First-principles data

When an isolated Fe⁰–Sb⁰ atom pair (lowest electronic state found, positive if the Sb end is positive) is calculated with scalar-relativistic r2SCAN, the μ(R = 0.7 Å) is -1.10 D, the μ(R = 0.8 Å) is 0.33 D, the μ(R = 0.9 Å) is -1.94 D, the μ(R = 1 Å) is -0.36 D, the μ(R = 1.1 Å) is -0.73 D and the μ(R = 1.2 Å) is -0.64 D. When gaseous COF2 is calculated with PBE0-D3(BJ), the dipole moment μ is 1.10 D, the ε_HOMO is -10.40 eV, the calculated E_gap (HOMO-LUMO) is 9.94 eV, the zero-point correction is 37.5 kJ mol⁻¹, the standard molar entropy S°_m(298 K) is 259 J/(mol K) and the ω of the strongest IR band (harmonic) is 1996 cm^-1. When an isolated pair of neutral B and Tc atoms (lowest electronic state found, positive if the Tc end is positive) is calculated with scalar-relativistic r2SCAN, the μ(R = 1.5 Å) is 3.83 D. We ran ωB97M-V without VV10//ωB97X-D3(BJ) on gaseous Ta(NEtMe)3 (name: tris(ethylmethylamido)tantalum) and found that its molecular dipole moment is 0.37 D.